Calculated properties

Task: estimate the rev-vdW-DF2 result for RhAsP (P2₁) (remark: doubtful: it includes the strain energy of another functional's geometry).
Answer: ΔE_f -0.6 eV/atom

Q: What does SOGGA give for Bi on the Cd site (BiCd) (site 1 of 2) in CdHg₂Te₃ (Pm) (1 in 4)?
A: The computed E_LUMO − E_HOMO is 0.000 eV.

Q: What does WC give for the BaBi₅(100) surface (Immm) (7.6 Å film)?
A: The average DOS within approximately ±0.2 eV of the Fermi level is 0.726 states/eV per atom.

Task: estimate the DFT (PBEsol) result for SrMnGe (P4/nmm).
Answer: total magnetic moment per atom 0.7 μ_B/atom

Task: estimate the r²SCAN+D3(BJ)-ATM+SOC result for Cd on the Zn site (CdZn) in Nb₄ZnSnC₂ (P6̄m2) (1 in 4) (remark: doubtful: it includes the strain energy of another functional's geometry).
Answer: energy of substitution 0.2 eV

Task: estimate the r2SCAN meta-GGA result for the MoRuAl₄(100) surface (Cmmm) (4.5 Å film).
Answer: nearest-neighbor distance averaged over all atoms 2.592 Å, film thickness measured between the outermost atomic centers 2.631 Å and separation of the closest pair of atoms 2.564 Å

Q: What does r2SCAN meta-GGA give for the V₂CoNiSi₂(112̄0) surface (R3̄m) (5.7 Å film)?
A: The nearest-neighbor distance averaged over all atoms is 2.293 Å, the film thickness measured between the outermost atomic centers is 4.172 Å and the separation of the closest pair of atoms is 2.272 Å.

Q: What does PBEsol+D3(BJ) give for a sheet of CuZnBi (Cmcm) (2 layers)?
A: The average DOS within approximately ±0.2 eV of the Fermi level is 0.263 states/eV per atom.

Task: estimate the SevenNet-0 (machine-learned potential) result for the (110) surface of Ta4NbMo5 (P4/mmm) (9.0 Å film).
Answer: surface energy γ 2.5 J m-2

Q: What does DFT (PBEsol) give for InGa₂B₂P₅ (R3m)?
A: The K_0 is 94 GPa.

Q: What does DFT-LDA give for a neutral Sn-on-Ge antisite (site 1 of 2) in SnSiGe2 (C222) (24-atom cell, from the pure elements)?
A: The E_f is 0.3 eV.

Task: estimate the r2SCAN meta-GGA result for Na on the Ti site (NaTi) in D019 Ti₃In (5.56% Na).
Answer: average DOS within approximately ±0.4 eV of the Fermi level 1.158 states/eV per atom